Computed values

Within transition-state theory on HSE06-D3(BJ)//r²SCAN+rVV10, the reaction [C4H7O2]* + HfCl4 → Cl* + [C4H7O2]HfCl3 at a full inhibitor layer of butanoic acid (bound by nPrCOOH + OH* → C4H7O2* + H2O; 3.4 per nm²) on amorphous SiO₂ surface bearing 4.1 OH groups per nm² (1.45 nm² surface unit cell, gas-phase pressure of 10 Pa) (remark: not checked against measurements; an unconfirmed saddle; one patch of a glass that a learned potential made; the slab has a lower form; with estimated vibrations) is found to have an Arrhenius activation energy for reaction from the adsorbed state (250 °C) of 1.61 eV, a log10[k(250 °C)/s⁻¹] for the adsorbed precursor state reacting of -2.4, a lg(k_rev/s⁻¹), T = 250 °C of 1.3 and a log10 of the probability of reaction per gas-surface collision at 250 °C of -4.4.